Computed values

r²SCAN run on amorphous InGaZnO₄, O atom (bonded to 1 In, 1 Ga and 1 Zn; 3.92 Å from the defect) at interstitial H (charge -1; as H on metal; nearest metals Ga at 1.6 Å, Zn at 2.9 Å, Ga at 3.2 Å, In at 3.2 Å and Ga at 3.3 Å) (remark: not checked against measurements; a learned potential made the glass; usually not the lowest form at this charge; without the cell's charged background, about 0.2 eV higher per unit of positive charge; with the core hole its sign may differ) finished: initial-state chemical shift of the O 1s binding energy from its mean in the defect-free film = -0.48 eV, change in the atom's initial-state O 1s binding energy on introducing the defect = 0.01 eV
r2SCAN on r2SCAN+rVV10 geometries run on (1̄11)-oriented monoclinic HfO₂ after surface hydroxylation (2.3 × 10¹⁴ terminal and 2.3 × 10¹⁴ bridging OH groups/cm²), Cl atom (in Cl3Si; bonded to Si, and to Hf of the surface; one of 2 alike) of the adsorbed product of the step O-H* + SiCl4 → O-SiCl3* + HCl, coverage 0.76 per nm² (remark: the product may have lower forms) finished: net Bader charge of the chlorine atom in the ground state = -0.72 e, net Bader charge of the core-ionized chlorine atom, core-hole charge included = 0.00 e, Bader electron gain ΔN of the adsorbate in response to core ionization (overestimates the transferred charge) = 0.20, range of initial-state Cl 2p3/2 core-level shifts among like atoms (max − min) = 0.19 eV
rev-vdW-DF2 run on NH₃* + Br* → NH₂* + HBr* on Al₃Sc(111) (Al/Sc termination) finished: TS N···H distance (bond cleavage) = 1.80 Å, forming H-Br bond distance at the TS = 1.53 Å, imaginary frequency of the transition state (magnitude, rigid slab) = 163 cm⁻¹, Bader charge on the adsorbate in the transition state (net) = -0.86 e, change in forward activation energy on including zero-point energy = -0.15 eV
r²SCAN run on Zn in fcc Al: grain-boundary diffusion, Σ9 (221)[11̄0] symmetric tilt (remark: this method missed its lab check) finished: migration energy of the substitutional zinc–aluminum vacancy complex along [11̄0] = 0.39 eV, migration energy of the substitutional zinc–aluminum vacancy complex along [114̄] = 0.50 eV, Em^[11̄0] (Zn interstitial/interstitialcy) = 0.47 eV, Em^[114̄] (Zn interstitial/interstitialcy) = 1.01 eV
rev-vdW-DF2 run on a 5-layer stack of BN in Ab Bc Ca Ac Ba stacking, sites lettered from the bottom, anions in capitals (remark: not checked against measurements) finished: absolute VBM position (referenced to the vacuum above) = -5.897 eV, CBM vs. vacuum (top surface) = -1.946 eV
PBEsol (partly with r2SCAN force constants) + T-matrix and Boltzmann transport run on GaAs, vanadium at the gallium position, neutral, 2 unpaired electrons (remark: the same calculation in r2SCAN missed its lab check; leaves out scattering by the defect's spin or reorientation; from a small supercell, whose images affect the defect strongly) finished: defect density threshold for 10% suppression of κph at T = 300 K = 2.9e+19 cm⁻³, defect density threshold for 50% suppression of κph at T = 300 K = 5.1e+20 cm⁻³
GGA-PBEsol run on pristine Ru(0001) slab, band of the antisymmetric C-H stretch of CH3 bonded to N (the higher in wavenumber of 2 such; 7 modes per cell) at the reacting site after the step Hf(NMe2)4 → Hf(NMe2)3* + NMe2*, 1.0 nm² cell (remark: such values missed their lab check in r2SCAN+rVV10; the product may have lower forms) finished: intensity-weighted mean harmonic frequency = 2933 cm⁻¹
r2SCAN+rVV10 run on otherwise clean Si(001)-2×1, with one Ge atom in the nearest like top site that isn't bonded to the site, reaction SiH2Cl* → SiH2* + Cl* (decomposition of an adsorbed fragment; the group's Cl moves to a surface Si atom that is three or more bonds from its site, and its Si atom bonds to a surface Si atom that is two bonds from its site) at the two atoms of one dimer (Si-SiH2Cl and Si-Cl), 2.36 nm² cell (remark: not checked against measurements; the path was followed in a higher electronic state) finished: ΔE_rxn = -0.72 eV
ωB97M-V/SMD//B3LYP-D4 run on hydrolysis of Si(OH)₃–NHCH₃ (a cluster mimicking SiCN) at the Si–N bond promoted by H₃PO₄(aq), 3 further explicit waters, etchant at 1 mol/L, associative path (remark: this method missed its lab check; ωB97M-V's Si-N barriers are far below those from measured etch rates) finished: Gibbs free energy barrier at 25 °C (largest rise from the reactants or any preceding minimum, including off-path minima) = 39.0 kJ mol⁻¹, log10 k (Eyring, per bond, k in s⁻¹, 25 °C, 1 M etchant) = 6.0
rev-vdW-DF2 run on flake-C10 adsorbed on Mo(110), flake-C10: two fused rings of six bare carbon atoms (remark: this method missed its lab check) finished: formation energy ΔEf with respect to gaseous CH₄ and H₂ = 12.59 eV
RPBE//r2SCAN+rVV10 run on bare wurtzite ZnO(10-10), ligand transfer O* + Hacnac → O-H* + acnac* (acnac = 4-iminopent-2-en-2-olate), which hands acnac to a top Zn atom (originally bonded to 3 O), 1.34 nm² cell (remark: not checked against measurements) finished: activation barrier relative to the adsorbed state = 0.35 eV, ETS relative to the separated reactants = -0.09 eV, reverse activation energy = 0.07 eV
r2SCAN + Landauer transport run on fcc Cu(001) / bcc Mo(001) junction, listed from the bottom up, matched at 8:5 surface cells, strained by up to 0.8%, each crystal's close-packed rows turned from the last one's by 18° (remark: this method missed its lab check; an idealized interface; it has moments that may be an artifact) finished: area-specific resistance = 1.03 fΩ m², mean electron reflectivity seen from the lower Cu = 52.5 %, average reflection probability R for electrons incident from the upper Mo side = 57.0 %, Landauer conductance divided by cross-sectional area = 0.5301 ×10¹⁵ S/m²